Task: estimate the r²SCAN result for GdHfOs2 in Fm-3m, no. 225.
Answer: theoretical density 16.16 g/cm^3, energy above the lowest-energy combination of other phases 209 meV atom⁻¹, cohesive energy per atom 6.94 eV atom⁻¹ and DOS at the Fermi level 0.38 per eV per atom

Task: estimate the r²SCAN result for NaAl2F7 in Cmcm, no. 63.
Answer: theoretical density 2.98 g/cm^3, energy above the lowest-energy combination of other phases 7 meV atom⁻¹ and cohesive energy per atom 5.15 eV atom⁻¹